First-principles data

lithium nickel oxide (LiNiO2) [C2/m, No. 12], (1 0 0) surface plane, thickness t = 7.1 Å by PBEsol → magnetization M 0.25 μB per atom